Task: estimate the r2SCAN result for MoTa₂N₅ (space group Pnn2).
Answer: calculated smallest valence-to-conduction band separation at the same k-point 0.88 eV

Task: estimate the r2SCAN result for CaSeO₄ (calcium selenate) (space group Cmcm).
Answer: crystallographic density Dx 3.34 g/cm^3, signed distance to the hull of all other phases (positive above) 28 meV per atom and cohesion energy 4.45 eV atom⁻¹
Experiment gives CaSeO4 (tetragonal, I41/a) a density of 3.93 g/cm³.

Task: estimate the r²SCAN+U+rVV10 result for Fe₃TeI₅ (space group Cm).
Answer: modulus of rigidity 10 GPa and E 25 GPa

Q: What does r2SCAN give for Ti₃N (space group P6₂22)?
A: The volume per atom is 13.8 Å³ per atom.

Task: estimate the PBEsol+DMFT at 600 K with a fixed double counting result for VCr₃S₈ (space group P6₃/mmc) (double counting: fixed, bands: pbesol, kelvin: 600).
Answer: minimum of the magnetic-ion character at the VBM and at the CBM (DMFT, 0 if gapless or if the gap is set by a wide band) 0.00 %

Q: What does r²SCAN+rVV10 give for Ag₃Sc₂Sb₃ (space group P4mm)?
A: The crystallographic density Dx is 7.14 g/cm^3, the signed distance to the hull of all other phases (positive above) is 26 meV per atom, the cohesion energy is 3.83 eV atom⁻¹ and the electronic DOS g(EF) is 0.21 per eV per atom.

Task: estimate the r2SCAN result for Be₃Mg₂CN₂ (space group P6₃/mmc).
Answer: crystallographic density Dx 2.89 g/cm^3 and cohesion energy 4.71 eV atom⁻¹

Q: What does r2SCAN give for ZnO (zinc oxide) (space group P6₃/mmc)?
A: The heat of formation is -1.36 eV atom⁻¹.
Measurements on ZnO (zincite, P63mc) find a formation enthalpy of -1.8048 eV/atom (298 K).

Q: What does r2SCAN give for Pd2Al3O7 (space group C2/m) (remark: the magnetic order is undecided)?
A: The largest site-resolved magnetic moment is 0.81 μB, the magnetization is 0.00 T, the unsigned degree of spin polarisation at EF is 0.00 % and the energy gain of the FM state over the most stable alternative spin configuration is 0.0 meV per magnetic atom.

Q: What does r²SCAN+DMFT at 600 K with a fixed double counting give for Co₂ThSi₂ (space group I4/mmm) (double counting: fixed, bands: r2scan, kelvin: 600)?
A: The minimum of the magnetic-ion character at the VBM and at the CBM (DMFT, 0 if gapless or if the gap is set by a wide band) is 0.00 %.

Q: What does r²SCAN+rVV10 give for LiInI₄ (lithium tetraiodoindate) (space group P2₁/c)?
A: The bulk modulus B is 12 GPa.

Task: estimate the r²SCAN+rVV10 result for Hf₄S₅ (space group Cm).
Answer: volume per atom 18.4 Å³ per atom

Q: What does r2SCAN give for MoNbC (space group Fdd2)?
A: The crystallographic density Dx is 8.46 g/cm^3, the signed distance to the hull of all other phases (positive above) is 85 meV per atom, the cohesion energy is 6.92 eV atom⁻¹ and the electronic DOS g(EF) is 0.46 per eV per atom.

Q: What does r2SCAN give for the (10-12) surface of VRu3Ge2 (space group P-3m1)?
A: The surface energy per unit area is 1.54 J/m².

Q: What does r²SCAN+rVV10 give for LaAg3Sb2 (space group P4/nmm)?
A: The crystallographic density Dx is 8.40 g/cm^3, the signed distance to the hull of all other phases (positive above) is 11 meV per atom, the cohesion energy is 3.78 eV atom⁻¹ and the electronic DOS g(EF) is 0.22 per eV per atom.

Q: What does r²SCAN+U give for GaNiO₃ (space group P1̄)?
A: The calculated bandgap energy is 0.89 eV.

Task: estimate the r2SCAN result for MnTi₂Sc (space group P6₃/mmc).
Answer: crystallographic density Dx 4.39 g/cm^3, signed distance to the hull of all other phases (positive above) 201 meV per atom, cohesion energy 4.02 eV atom⁻¹ and electronic DOS g(EF) 0.81 per eV per atom

Task: estimate the HSE06 result for NiCuF₈ (space group P2/c).
Answer: calculated bandgap energy 1.57 eV

Q: What does HSE06 give for RbAgNO₃F (space group Pnn2)?
A: The calculated bandgap energy is 3.60 eV.

Task: estimate the r²SCAN+rVV10 result for Co₄MgBaP₄ (space group P4/mmm) (remark: the magnetic order is undecided).
Answer: largest site-resolved magnetic moment 0.56 μB, magnetization 0.00 T, unsigned degree of spin polarisation at EF 0.00 % and energy gain of the FM state over the most stable alternative spin configuration -2 meV per magnetic atom

Task: estimate the r²SCAN+rVV10 result for ZnIn2SnO6 (space group Ibca).
Answer: heat of formation -1.84 eV atom⁻¹

Task: estimate the r²SCAN+rVV10 result for Ti₅CuPb₆O₁₇ (space group P4mm).
Answer: bulk modulus B 86 GPa

Q: What does r2SCAN give for Pt₃PdMn₄ (space group I4/mmm)?
A: The bulk modulus B is 173 GPa.

Task: estimate the HSE06 result for CrZn₇Li₁₂Si₄O₂₄ (space group Pm).
Answer: calculated bandgap energy 1.21 eV